Relaxed structures from a DFT study of the reaction O-Pd(acac)* + HCOOH → O-Pd(O2CH)* + Hacac (co-reactant's ligand exchange; following O-H* + Pd(acac)2 → O-Pd(acac)* + Hacac; the grafted Pd is bonded to one O and one OH of the surface) on α-cristobalite SiO2(101) with 4.9 single silanols per nm²

They can include metastable forms, forms that only their symmetry keeps from distorting, and reference structures, such as a clean host or a free molecule. Many lattices were held, and may come from another functional. Learned potentials proposed many of the starting structures, and made any amorphous part.

A slab (5 C, 22 H, 66 O, 1 Pd and 32 Si atoms), relaxed in r2SCAN+rVV10 with the first 40 atoms held:
126
Lattice="12.8567 0 0 -2.0524 12.6918 0 0 0 27.5" pbc="T T F"
H 7.08 2.814 6
H 3.353 5.987 6
H -0.375 9.16 6
H 8.755 12.333 6
H 1.73 0.184 6.474
H 10.859 3.357 6.474
H 7.132 6.53 6.474
H 3.405 9.703 6.474
O 5.86 1.102 7.332
O 2.133 4.275 7.332
O 11.262 7.448 7.332
O 7.535 10.621 7.332
Si 6.589 2.542 7.355
Si 2.862 5.715 7.355
Si -0.866 8.888 7.355
Si 8.264 12.061 7.355
Si 2.254 0.294 7.843
O 9.266 0.518 7.774
Si 11.383 3.467 7.843
O 5.539 3.691 7.774
Si 7.656 6.64 7.843
O 1.812 6.864 7.774
Si 3.929 9.813 7.843
O 10.942 10.037 7.774
O 0 2.816 7.898
O 9.129 5.989 7.898
O 5.402 9.162 7.898
O 1.675 12.335 7.898
Si 5.232 0.017 8.345
O 2.383 1.84 8.29
Si 1.505 3.19 8.345
O 11.512 5.013 8.29
Si 10.634 6.363 8.345
O 7.785 8.186 8.29
Si 6.907 9.536 8.345
O 4.058 11.358 8.29
O 7.806 2.577 8.414
O 4.078 5.75 8.414
O 0.351 8.923 8.414
O 9.48 12.096 8.414
Si 5.378 4.893 8.85
Si 9.097 1.716 8.854
O 10.408 2.666 8.868
O 6.682 5.847 8.869
Si 1.649 8.067 8.857
O 2.96 9.012 8.866
Si 10.783 11.242 8.858
O -0.773 12.198 8.866
O 5.262 0.701 9.797
O 1.571 3.808 9.837
O 10.65 6.976 9.841
O 6.937 10.159 9.831
O 8.843 1.134 10.341
O 5.17 4.327 10.351
O 1.424 7.517 10.36
O 10.617 10.701 10.375
O 1.913 11.558 11.134
Si 4.65 0.325 11.235
O 0.07 2.116 11.166
Si 0.884 3.511 11.261
O 9.244 5.298 11.299
Si 10.025 6.719 11.305
O 5.539 8.469 11.288
Si 6.313 9.896 11.292
O 3.539 1.449 11.621
O -0.108 4.727 11.619
O 5.281 11.082 11.647
O 9.021 7.929 11.673
Si 9.373 1.295 11.862
Si 5.671 4.488 11.88
Si 1.947 7.681 11.887
Si -1.717 10.891 11.901
O 10.852 0.662 11.97
O 3.421 7.035 12.022
O 7.139 3.86 12.079
O -0.226 10.331 12.103
O 5.842 0.458 12.307
Si 12.355 1.115 12.311
O 9.512 2.853 12.27
O 5.763 6.03 12.346
O -1.672 12.454 12.348
O 2.026 3.435 12.422
Si 8.677 4.233 12.391
O 11.208 6.711 12.409
Si 4.947 7.425 12.382
O 2.085 9.218 12.35
O 7.502 9.926 12.386
Si 1.34 10.663 12.389
Si 3.39 2.621 12.698
O 4.624 3.646 12.802
Si -0.327 5.85 12.769
O 0.934 6.857 12.85
Si 8.831 9.095 12.787
Si 5.036 12.23 12.771
O 8.399 0.485 12.871
O 10.121 10.067 12.854
O 12.429 1.936 13.721
O 1.721 11.465 13.724
O 8.786 4.852 13.887
O 5.163 8.032 13.877
H 4.894 8.944 14.047
H -0.525 4.127 14.145
O 3.262 1.823 14.165
O -0.594 5.093 14.187
H 9.658 5.127 14.193
O 4.654 11.532 14.187
O 8.66 8.479 14.28
H 3.683 11.495 14.296
H 0.213 1.636 14.393
H 7.831 8.018 14.451
Pd 0.403 12.585 14.716
H 3.129 2.376 14.944
O -0.338 10.871 15.275
H 10.274 9.123 15.714
O 1.19 1.018 15.755
C -1.307 10.773 16.094
H -0.927 8.677 16.154
H 11.664 2.024 16.445
C 11.117 9.369 16.37
C 0.283 0.5 16.522
C 10.865 11.838 16.71
C 12.27 1.513 17.2
H 10.783 9.258 17.403
H 10.061 11.564 17.382
H 0.035 2.27 17.684
H 11.607 1.055 17.931

A slab (6 C, 24 H, 68 O, 1 Pd and 32 Si atoms), relaxed in r2SCAN+rVV10 with the first 40 atoms held:
131
Lattice="12.8567 0 0 -2.0524 12.6918 0 0 0 27.5" pbc="T T F"
H 7.08 2.814 6
H 3.353 5.987 6
H -0.375 9.16 6
H 8.755 12.333 6
H 1.73 0.184 6.474
H 10.859 3.357 6.474
H 7.132 6.53 6.474
H 3.405 9.703 6.474
O 5.86 1.102 7.332
O 2.133 4.275 7.332
O 11.262 7.448 7.332
O 7.535 10.621 7.332
Si 6.589 2.542 7.355
Si 2.862 5.715 7.355
Si -0.866 8.888 7.355
Si 8.264 12.061 7.355
Si 2.254 0.294 7.843
O 9.266 0.518 7.774
Si 11.383 3.467 7.843
O 5.539 3.691 7.774
Si 7.656 6.64 7.843
O 1.812 6.864 7.774
Si 3.929 9.813 7.843
O 10.942 10.037 7.774
O 0 2.816 7.898
O 9.129 5.989 7.898
O 5.402 9.162 7.898
O 1.675 12.335 7.898
Si 5.232 0.017 8.345
O 2.383 1.84 8.29
Si 1.505 3.19 8.345
O 11.512 5.013 8.29
Si 10.634 6.363 8.345
O 7.785 8.186 8.29
Si 6.907 9.536 8.345
O 4.058 11.358 8.29
O 7.806 2.577 8.414
O 4.078 5.75 8.414
O 0.351 8.923 8.414
O 9.48 12.096 8.414
Si 9.103 1.718 8.844
Si 10.775 11.248 8.837
O 10.411 2.668 8.869
Si 5.378 4.89 8.858
O 6.681 5.847 8.865
Si 1.651 8.066 8.86
O 2.956 9.018 8.864
O -0.767 12.185 8.872
O 1.542 3.809 9.828
O 10.652 7.001 9.829
O 6.985 10.155 9.826
O 5.269 0.619 9.852
O 8.887 1.1 10.318
O 10.478 10.746 10.344
O 5.197 4.309 10.353
O 1.454 7.519 10.368
O 9.378 5.185 11.225
O 5.604 8.405 11.231
Si 4.706 0.299 11.337
O 0.306 2 11.282
Si 0.993 3.48 11.303
Si 10.067 6.646 11.292
Si 6.366 9.832 11.273
O 1.94 11.536 11.274
O 5.325 11.007 11.631
O -0.106 4.597 11.692
O 8.982 7.766 11.723
O -0.269 10.144 11.749
Si 9.49 1.228 11.809
O 3.659 1.444 11.778
Si 11.102 10.743 11.818
O 10.982 0.583 11.86
Si 5.75 4.44 11.875
Si 1.981 7.634 11.899
O 7.241 3.831 11.997
O 3.478 7.049 12.02
Si 12.453 1.023 12.347
O 9.618 2.772 12.252
Si 8.782 4.158 12.337
O 5.831 5.993 12.325
Si 1.194 10.554 12.33
O 5.9 0.294 12.442
O 2.201 3.551 12.356
O 11.273 6.684 12.366
Si 5.021 7.385 12.358
O 2.034 9.17 12.422
O 7.542 9.843 12.384
O -1.603 12.28 12.468
O 8.532 0.405 12.815
O 4.78 3.596 12.844
Si -0.302 5.788 12.776
O 0.997 6.748 12.828
Si 8.831 8.96 12.808
O 10.151 9.898 12.797
Si 5.18 12.131 12.787
Si 3.46 2.654 12.853
O 1.033 11.312 13.746
O 12.475 1.797 13.772
O 8.902 4.805 13.819
O 5.27 8.018 13.837
H 5.093 8.956 13.983
H 9.79 4.959 14.168
O -0.666 5.135 14.222
O 5.101 11.38 14.222
O 3.046 2.152 14.311
O 8.68 8.431 14.329
H -0.299 4.259 14.393
Pd -0.834 11.717 14.432
H 12.243 1.238 14.528
H 7.921 7.864 14.507
H 4.25 11.328 14.697
H 1.98 11.355 14.793
H 3.514 1.536 14.902
O 10.175 12.047 15.041
H 7.738 10.979 15.33
O 2.732 11.302 15.546
H 7.872 12.579 16.034
O -0.225 10.969 16.129
C 9.675 11.434 16.053
C 8.188 11.54 16.156
O 4.056 0.613 16.29
C 2.7 12.317 16.382
C -1.054 10.577 17.019
C 10.412 10.721 16.998
H 7.815 11.145 17.099
H 3.407 12.176 17.216
H 0.201 9.059 17.817
H 9.86 10.271 17.812
C -0.388 9.904 18.182
H 0.308 10.606 18.65
H -1.107 9.56 18.922

A slab (6 C, 24 H, 68 O, 1 Pd and 32 Si atoms), relaxed in r2SCAN+rVV10 with the first 40 atoms held:
131
Lattice="12.8567 0 0 -2.0524 12.6918 0 0 0 27.5" pbc="T T F"
H 7.08 2.814 6
H 3.353 5.987 6
H -0.375 9.16 6
H 8.755 12.333 6
H 1.73 0.184 6.474
H 10.859 3.357 6.474
H 7.132 6.53 6.474
H 3.405 9.703 6.474
O 5.86 1.102 7.332
O 2.133 4.275 7.332
O 11.262 7.448 7.332
O 7.535 10.621 7.332
Si 6.589 2.542 7.355
Si 2.862 5.715 7.355
Si -0.866 8.888 7.355
Si 8.264 12.061 7.355
Si 2.254 0.294 7.843
O 9.266 0.518 7.774
Si 11.383 3.467 7.843
O 5.539 3.691 7.774
Si 7.656 6.64 7.843
O 1.812 6.864 7.774
Si 3.929 9.813 7.843
O 10.942 10.037 7.774
O 0 2.816 7.898
O 9.129 5.989 7.898
O 5.402 9.162 7.898
O 1.675 12.335 7.898
Si 5.232 0.017 8.345
O 2.383 1.84 8.29
Si 1.505 3.19 8.345
O 11.512 5.013 8.29
Si 10.634 6.363 8.345
O 7.785 8.186 8.29
Si 6.907 9.536 8.345
O 4.058 11.358 8.29
O 7.806 2.577 8.414
O 4.078 5.75 8.414
O 0.351 8.923 8.414
O 9.48 12.096 8.414
Si 9.103 1.718 8.844
Si 10.775 11.248 8.837
O 10.411 2.668 8.869
Si 5.379 4.89 8.859
O 6.682 5.847 8.866
Si 1.651 8.066 8.86
O 2.956 9.018 8.865
O -0.768 12.185 8.872
O 1.538 3.807 9.829
O 10.653 6.997 9.831
O 6.986 10.155 9.826
O 5.268 0.622 9.852
O 8.887 1.102 10.319
O 10.477 10.747 10.345
O 5.2 4.311 10.357
O 1.458 7.518 10.369
O 9.379 5.185 11.233
O 5.597 8.407 11.23
Si 4.7 0.305 11.336
O 0.297 2.009 11.295
Si 0.99 3.485 11.307
Si 10.066 6.647 11.294
Si 6.362 9.833 11.27
O 1.927 11.547 11.271
O 5.321 11.01 11.622
O -0.103 4.609 11.696
O 8.98 7.768 11.719
Si 9.487 1.227 11.812
O 3.66 1.454 11.777
O -0.274 10.143 11.754
Si 11.099 10.744 11.82
O 10.978 0.582 11.867
Si 5.749 4.446 11.88
Si 1.983 7.642 11.901
O 7.24 3.836 12.01
O 3.477 7.054 12.037
O 9.615 2.771 12.257
Si 8.782 4.159 12.346
O 5.83 5.998 12.329
Si 1.191 10.559 12.328
O 5.894 0.293 12.442
Si 12.449 1.023 12.355
O 2.199 3.559 12.358
O 11.268 6.688 12.373
Si 5.022 7.391 12.364
O 2.038 9.18 12.414
O 7.536 9.845 12.383
O -1.605 12.282 12.468
O 8.526 0.403 12.814
Si -0.302 5.799 12.781
O 0.992 6.765 12.833
Si 8.826 8.962 12.806
O 10.145 9.9 12.798
Si 5.174 12.129 12.782
Si 3.458 2.662 12.856
O 4.778 3.604 12.85
O 1.032 11.312 13.747
O 12.47 1.788 13.785
O 8.909 4.803 13.829
O 5.284 8.031 13.839
H 5.105 8.97 13.982
H 9.8 4.973 14.161
O -0.656 5.145 14.231
O 5.094 11.37 14.212
O 3.04 2.158 14.312
O 8.673 8.43 14.326
H -0.295 4.265 14.391
Pd -0.837 11.701 14.435
H 12.228 1.228 14.537
H 7.897 7.885 14.504
H 4.247 11.327 14.695
H 1.979 11.352 14.792
H 3.498 1.533 14.903
O 10.169 12.023 15.043
H 7.708 11.19 15.173
O 2.732 11.306 15.545
C 9.652 11.356 16.012
O -0.25 10.884 16.11
C 8.167 11.489 16.12
O 4.023 0.603 16.291
H 7.899 12.537 16.282
C 2.686 12.321 16.381
C 10.371 10.577 16.917
H 7.761 10.88 16.925
C -1.096 10.429 16.953
H 3.402 12.195 17.211
H 0.062 8.792 17.647
H 9.804 10.073 17.688
C -0.455 9.658 18.069
H 0.3 10.282 18.552
H -1.184 9.325 18.806

A slab (6 C, 24 H, 68 O, 1 Pd and 32 Si atoms), relaxed in r2SCAN+rVV10 with the first 40 atoms held:
131
Lattice="12.8567 0 0 -2.0524 12.6918 0 0 0 27.5" pbc="T T F"
H 7.08 2.814 6
H 3.353 5.987 6
H -0.375 9.16 6
H 8.755 12.333 6
H 1.73 0.184 6.474
H 10.859 3.357 6.474
H 7.132 6.53 6.474
H 3.405 9.703 6.474
O 5.86 1.102 7.332
O 2.133 4.275 7.332
O 11.262 7.448 7.332
O 7.535 10.621 7.332
Si 6.589 2.542 7.355
Si 2.862 5.715 7.355
Si -0.866 8.888 7.355
Si 8.264 12.061 7.355
Si 2.254 0.294 7.843
O 9.266 0.518 7.774
Si 11.383 3.467 7.843
O 5.539 3.691 7.774
Si 7.656 6.64 7.843
O 1.812 6.864 7.774
Si 3.929 9.813 7.843
O 10.942 10.037 7.774
O 0 2.816 7.898
O 9.129 5.989 7.898
O 5.402 9.162 7.898
O 1.675 12.335 7.898
Si 5.232 0.017 8.345
O 2.383 1.84 8.29
Si 1.505 3.19 8.345
O 11.512 5.013 8.29
Si 10.634 6.363 8.345
O 7.785 8.186 8.29
Si 6.907 9.536 8.345
O 4.058 11.358 8.29
O 7.806 2.577 8.414
O 4.078 5.75 8.414
O 0.351 8.923 8.414
O 9.48 12.096 8.414
Si 9.102 1.717 8.847
Si 10.776 11.248 8.844
O 10.41 2.668 8.87
Si 5.379 4.892 8.853
O 6.682 5.849 8.866
Si 1.651 8.067 8.863
O 2.959 9.015 8.864
O -0.767 12.186 8.871
O 5.287 0.654 9.824
O 10.663 6.988 9.831
O 6.942 10.158 9.832
O 1.541 3.774 9.852
O 8.889 1.097 10.324
O 5.197 4.308 10.345
O 1.447 7.542 10.379
O 10.49 10.766 10.362
O 9.33 5.198 11.225
O 5.533 8.424 11.235
O 1.919 11.538 11.17
Si 4.658 0.311 11.269
O 0.23 2.004 11.3
Si 0.965 3.463 11.325
Si 10.037 6.652 11.279
Si 6.311 9.843 11.277
O 3.597 1.466 11.648
O 8.964 7.802 11.649
O -0.095 4.625 11.701
O 5.277 11.018 11.665
Si 9.454 1.235 11.83
O -0.297 10.173 11.837
O 10.936 0.579 11.941
Si 5.719 4.457 11.873
Si 1.94 7.688 11.922
Si 11.069 10.76 11.859
O 7.204 3.847 12.041
O 3.424 7.075 12.079
O 9.579 2.783 12.258
Si 8.751 4.173 12.349
O 5.792 6.011 12.311
Si 1.193 10.632 12.322
O 5.839 0.357 12.382
Si 12.417 1.032 12.4
O 2.137 3.479 12.432
O 11.22 6.677 12.379
Si 4.976 7.398 12.37
O 2.011 9.228 12.43
O 7.485 9.839 12.387
O -1.651 12.284 12.536
O 8.466 0.424 12.826
Si 3.459 2.608 12.8
O 4.717 3.623 12.815
Si -0.33 5.812 12.783
O 0.934 6.815 12.844
Si 8.783 8.954 12.775
O 10.08 9.919 12.804
Si 5.09 12.182 12.772
O 1.141 11.538 13.648
O 12.462 1.82 13.813
O 8.904 4.818 13.83
O 5.275 8.016 13.849
H 4.978 8.913 14.044
H 9.804 4.99 14.137
O -0.684 5.146 14.228
O 4.866 11.497 14.236
H 3.301 0.952 14.258
O 3.325 1.921 14.255
O 8.605 8.318 14.253
H -0.354 4.249 14.366
H 7.764 7.867 14.402
Pd -0.638 11.867 14.472
H 12.361 1.228 14.585
H 3.982 11.623 14.6
H 7.687 12.409 15.164
O -1.411 9.527 15.322
O 10.414 12.294 15.299
H -0.422 9.312 15.624
C 9.507 11.647 15.925
C 8.237 12.424 16.113
O 0.855 9.535 16.226
O 0.346 11.754 16.216
H 10.506 0.777 16.349
C 10.548 9.385 16.252
H 10.361 7.293 16.373
C 9.569 10.342 16.448
C 0.967 10.713 16.608
H 7.595 11.992 16.879
C 10.591 8.127 17.044
H 8.742 10.059 17.086
H -1.249 7.966 17.416
H 1.683 10.93 17.421
H 9.888 8.132 17.875

A slab (6 C, 24 H, 68 O, 1 Pd and 32 Si atoms), relaxed in r2SCAN+rVV10 with the first 40 atoms held:
131
Lattice="12.8567 0 0 -2.0524 12.6918 0 0 0 27.5" pbc="T T F"
H 7.08 2.814 6
H 3.353 5.987 6
H -0.375 9.16 6
H 8.755 12.333 6
H 1.73 0.184 6.474
H 10.859 3.357 6.474
H 7.132 6.53 6.474
H 3.405 9.703 6.474
O 5.86 1.102 7.332
O 2.133 4.275 7.332
O 11.262 7.448 7.332
O 7.535 10.621 7.332
Si 6.589 2.542 7.355
Si 2.862 5.715 7.355
Si -0.866 8.888 7.355
Si 8.264 12.061 7.355
Si 2.254 0.294 7.843
O 9.266 0.518 7.774
Si 11.383 3.467 7.843
O 5.539 3.691 7.774
Si 7.656 6.64 7.843
O 1.812 6.864 7.774
Si 3.929 9.813 7.843
O 10.942 10.037 7.774
O 0 2.816 7.898
O 9.129 5.989 7.898
O 5.402 9.162 7.898
O 1.675 12.335 7.898
Si 5.232 0.017 8.345
O 2.383 1.84 8.29
Si 1.505 3.19 8.345
O 11.512 5.013 8.29
Si 10.634 6.363 8.345
O 7.785 8.186 8.29
Si 6.907 9.536 8.345
O 4.058 11.358 8.29
O 7.806 2.577 8.414
O 4.078 5.75 8.414
O 0.351 8.923 8.414
O 9.48 12.096 8.414
Si 9.102 1.717 8.846
Si 10.776 11.248 8.844
O 10.41 2.668 8.87
Si 5.38 4.892 8.853
O 6.682 5.849 8.866
Si 1.651 8.068 8.863
O 2.959 9.015 8.864
O -0.767 12.186 8.871
O 5.285 0.652 9.825
O 10.664 6.989 9.831
O 6.942 10.159 9.831
O 1.542 3.775 9.851
O 8.888 1.097 10.324
O 5.197 4.307 10.345
O 1.446 7.543 10.38
O 10.49 10.766 10.363
O 9.331 5.196 11.221
O 5.532 8.424 11.233
O 1.918 11.537 11.175
Si 4.658 0.31 11.27
O 0.233 2.003 11.296
Si 0.965 3.463 11.324
Si 10.037 6.651 11.277
Si 6.31 9.842 11.276
O 8.962 7.8 11.645
O 3.596 1.464 11.652
O -0.097 4.622 11.7
O 5.277 11.018 11.666
Si 9.454 1.235 11.829
O -0.298 10.173 11.841
O 10.936 0.58 11.937
Si 5.719 4.457 11.872
Si 1.939 7.688 11.923
Si 11.068 10.759 11.861
O 7.205 3.848 12.041
O 3.424 7.075 12.079
O 9.579 2.782 12.259
Si 8.752 4.174 12.348
O 5.791 6.012 12.311
Si 1.192 10.631 12.327
O 5.84 0.357 12.382
Si 12.417 1.034 12.396
O 2.137 3.48 12.432
O 11.22 6.676 12.378
Si 4.976 7.399 12.369
O 2.008 9.226 12.434
O 7.484 9.837 12.386
O -1.653 12.284 12.538
O 8.467 0.423 12.826
Si 3.459 2.609 12.801
O 4.717 3.623 12.814
Si -0.332 5.81 12.782
O 0.934 6.811 12.843
Si 8.782 8.951 12.772
O 10.079 9.916 12.804
Si 5.091 12.182 12.772
O 1.141 11.535 13.654
O 12.461 1.828 13.806
O 8.908 4.823 13.826
O 5.277 8.016 13.848
H 4.986 8.915 14.042
H 9.81 4.988 14.134
O -0.687 5.144 14.226
O 8.604 8.311 14.249
O 4.868 11.498 14.237
H 3.305 0.958 14.265
O 3.325 1.926 14.258
H -0.36 4.245 14.363
H 7.765 7.856 14.396
Pd -0.638 11.882 14.473
H 12.364 1.238 14.581
H 3.983 11.619 14.599
H 7.681 12.449 15.167
O -1.407 9.551 15.328
O 10.419 12.323 15.304
H -0.419 9.344 15.657
C 9.503 11.674 15.915
C 8.239 12.461 16.111
C 10.525 9.4 16.228
O 0.343 11.789 16.22
H 10.518 0.811 16.346
H 10.315 7.31 16.303
O 0.831 9.565 16.277
C 9.547 10.362 16.418
C 0.949 10.75 16.638
H 7.601 12.033 16.882
C 10.535 8.127 16.997
H 8.705 10.073 17.034
H 11.54 7.948 17.394
H 1.659 10.975 17.454
H 9.809 8.123 17.809

A slab (6 C, 24 H, 68 O, 1 Pd and 32 Si atoms), relaxed in r2SCAN+rVV10 with the first 40 atoms held:
131
Lattice="12.8567 0 0 -2.0524 12.6918 0 0 0 27.5" pbc="T T F"
H 7.08 2.814 6
H 3.353 5.987 6
H -0.375 9.16 6
H 8.755 12.333 6
H 1.73 0.184 6.474
H 10.859 3.357 6.474
H 7.132 6.53 6.474
H 3.405 9.703 6.474
O 5.86 1.102 7.332
O 2.133 4.275 7.332
O 11.262 7.448 7.332
O 7.535 10.621 7.332
Si 6.589 2.542 7.355
Si 2.862 5.715 7.355
Si -0.866 8.888 7.355
Si 8.264 12.061 7.355
Si 2.254 0.294 7.843
O 9.266 0.518 7.774
Si 11.383 3.467 7.843
O 5.539 3.691 7.774
Si 7.656 6.64 7.843
O 1.812 6.864 7.774
Si 3.929 9.813 7.843
O 10.942 10.037 7.774
O 0 2.816 7.898
O 9.129 5.989 7.898
O 5.402 9.162 7.898
O 1.675 12.335 7.898
Si 5.232 0.017 8.345
O 2.383 1.84 8.29
Si 1.505 3.19 8.345
O 11.512 5.013 8.29
Si 10.634 6.363 8.345
O 7.785 8.186 8.29
Si 6.907 9.536 8.345
O 4.058 11.358 8.29
O 7.806 2.577 8.414
O 4.078 5.75 8.414
O 0.351 8.923 8.414
O 9.48 12.096 8.414
Si 9.097 1.719 8.843
O 10.408 2.667 8.868
Si 5.377 4.892 8.855
O 6.681 5.845 8.868
Si 1.65 8.069 8.865
O 2.96 9.013 8.865
Si 10.779 11.242 8.857
O -0.771 12.192 8.866
O 5.293 0.617 9.844
O 1.573 3.814 9.834
O 10.635 6.985 9.836
O 6.986 10.148 9.823
O 8.808 1.135 10.315
O 5.167 4.326 10.357
O 1.432 7.568 10.39
O 10.57 10.717 10.373
O 0.024 2.135 11.11
Si 0.864 3.515 11.248
O 5.474 8.499 11.242
Si 6.283 9.905 11.243
O 1.794 11.588 11.213
Si 4.63 0.31 11.279
O 9.175 5.345 11.29
Si 9.986 6.749 11.294
O 5.283 11.147 11.482
O 3.594 1.514 11.592
O -0.113 4.748 11.597
O 9.001 7.979 11.65
Si 9.334 1.331 11.826
O 10.802 0.674 11.93
Si 5.632 4.507 11.898
Si 1.901 7.729 11.938
Si 11.04 10.928 11.911
O 7.102 3.891 12.129
O 3.383 7.121 12.113
O -0.346 10.323 12.132
O 9.486 2.89 12.212
Si 12.293 1.161 12.269
O 5.713 6.062 12.325
O -1.732 12.497 12.337
O 1.974 3.386 12.427
Si 8.65 4.265 12.388
O 11.169 6.722 12.396
Si 4.934 7.475 12.388
O 1.98 9.267 12.446
O 7.412 9.925 12.395
Si 1.197 10.686 12.437
O 5.754 0.298 12.453
Si 3.363 2.625 12.735
Si 5.075 12.168 12.719
O 8.335 0.548 12.824
O 4.582 3.677 12.825
Si -0.369 5.855 12.756
Si 8.756 9.114 12.785
O 0.882 6.873 12.862
O 10.004 10.138 12.867
O 12.309 2.031 13.647
O 1.41 11.53 13.804
O 8.822 4.858 13.887
O 5.247 8.112 13.851
H 5.139 9.07 13.964
O 5.04 11.227 14.043
H -0.583 4.113 14.095
O 3.19 1.845 14.181
O -0.673 5.077 14.154
H 9.712 5.112 14.163
O 8.585 8.466 14.262
H 0.084 1.807 14.358
H 7.744 8.02 14.423
Pd 2.124 0.082 14.709
H 4.344 11.328 14.714
H 3.985 1.687 14.782
H 2.277 11.615 14.807
O -0.78 11.121 15.293
O 0.943 1.28 15.74
O 2.95 11.626 15.69
H 9.921 9.402 15.762
O 4.941 1.193 15.915
C -1.708 11.082 16.165
C 5.286 0.073 16.26
H -1.353 8.997 16.416
C 0.035 0.834 16.545
H 11.511 2.443 16.458
C 10.677 9.703 16.495
C 10.551 12.192 16.788
H 3.874 12.634 17.146
C 12.106 1.919 17.214
H 10.231 9.662 17.489
H 9.767 11.98 17.504
H -0.068 2.65 17.653
H 11.438 1.525 17.977

A slab (6 C, 24 H, 68 O, 1 Pd and 32 Si atoms), relaxed in r2SCAN+rVV10 with the first 40 atoms held:
131
Lattice="12.8567 0 0 -2.0524 12.6918 0 0 0 27.5" pbc="T T F"
H 7.08 2.814 6
H 3.353 5.987 6
H -0.375 9.16 6
H 8.755 12.333 6
H 1.73 0.184 6.474
H 10.859 3.357 6.474
H 7.132 6.53 6.474
H 3.405 9.703 6.474
O 5.86 1.102 7.332
O 2.133 4.275 7.332
O 11.262 7.448 7.332
O 7.535 10.621 7.332
Si 6.589 2.542 7.355
Si 2.862 5.715 7.355
Si -0.866 8.888 7.355
Si 8.264 12.061 7.355
Si 2.254 0.294 7.843
O 9.266 0.518 7.774
Si 11.383 3.467 7.843
O 5.539 3.691 7.774
Si 7.656 6.64 7.843
O 1.812 6.864 7.774
Si 3.929 9.813 7.843
O 10.942 10.037 7.774
O 0 2.816 7.898
O 9.129 5.989 7.898
O 5.402 9.162 7.898
O 1.675 12.335 7.898
Si 5.232 0.017 8.345
O 2.383 1.84 8.29
Si 1.505 3.19 8.345
O 11.512 5.013 8.29
Si 10.634 6.363 8.345
O 7.785 8.186 8.29
Si 6.907 9.536 8.345
O 4.058 11.358 8.29
O 7.806 2.577 8.414
O 4.078 5.75 8.414
O 0.351 8.923 8.414
O 9.48 12.096 8.414
Si 9.098 1.719 8.842
O 10.408 2.667 8.867
Si 5.378 4.893 8.852
O 6.681 5.847 8.868
Si 1.648 8.067 8.861
O 2.959 9.012 8.866
Si 10.779 11.241 8.856
O -0.771 12.191 8.866
O 5.301 0.644 9.823
O 1.592 3.794 9.847
O 10.653 6.989 9.833
O 6.926 10.156 9.833
O 8.824 1.13 10.316
O 5.178 4.324 10.353
O 1.423 7.532 10.371
O 10.568 10.706 10.367
O 0.081 2.088 11.126
O 1.878 11.561 11.198
Si 4.655 0.311 11.256
Si 0.905 3.475 11.27
O 9.218 5.316 11.265
Si 10.018 6.724 11.291
O 5.515 8.465 11.28
Si 6.298 9.885 11.29
O 3.574 1.479 11.567
O -0.082 4.695 11.631
O 9.02 7.936 11.662
O 5.274 11.077 11.66
Si 9.378 1.32 11.818
O 10.84 0.651 11.91
Si 5.673 4.484 11.886
Si 1.924 7.68 11.908
Si 11.089 10.886 11.892
O 3.404 7.051 12.048
O -0.285 10.291 12.045
O 7.146 3.866 12.093
O 9.543 2.878 12.206
Si 12.334 1.112 12.275
O 5.747 6.029 12.347
O -1.695 12.448 12.344
O 5.805 0.406 12.388
Si 8.691 4.244 12.368
O 11.205 6.689 12.388
Si 4.936 7.426 12.39
O 2.032 9.216 12.401
O 7.475 9.907 12.394
Si 1.256 10.642 12.401
O 2.012 3.343 12.466
Si 3.413 2.588 12.719
O 8.383 0.553 12.826
O 4.635 3.631 12.807
Si -0.34 5.823 12.766
Si 8.808 9.083 12.79
Si 5.07 12.232 12.775
O 0.917 6.835 12.856
O 10.079 10.077 12.86
O 12.343 1.965 13.665
O 1.485 11.429 13.785
O 8.839 4.85 13.865
O 5.176 8.038 13.878
H -0.555 4.107 14.136
H 4.901 8.946 14.06
O 3.343 1.776 14.179
O -0.653 5.07 14.177
H 9.727 5.086 14.161
O 4.862 11.503 14.206
O 8.645 8.448 14.274
H 0.145 1.746 14.352
H 7.82 7.979 14.446
H 4.192 1.57 14.616
Pd 2.239 0.008 14.679
H 4.337 12.04 14.824
H 2.095 11.02 15.097
O -0.699 11.056 15.241
O 1.061 1.219 15.711
H 10.191 9.247 15.692
O 5.197 0.314 15.921
O 2.353 10.903 16.098
C -1.594 11.022 16.147
C 0.165 0.775 16.53
H 11.573 2.321 16.456
C 10.813 9.642 16.502
H -1.173 8.99 16.594
C 2.851 12.007 16.571
C 10.69 12.133 16.787
C 12.233 1.859 17.198
H 10.234 9.633 17.425
H 9.924 11.927 17.523
H 0.05 2.637 17.565
H 3.013 11.958 17.659
H 11.625 1.474 18.014
